When a neutral Be-on-As antisite in K4BeAs2 (R-3m) (49-atom cell, from the pure elements) is calculated with r2SCAN meta-GGA, the formation enthalpy is 4.77 eV. When the (100) facet of Al2Ga3As2Sb3 (I-4m2, No. 119) (6.3 Å film) is calculated with HSE06 hybrid DFT (remark: doubtful: the cells may differ in a second way, such as a distortion that only some of them made, so their differences needn't come from the stated change), the calculated smallest direct gap is 1.016 eV.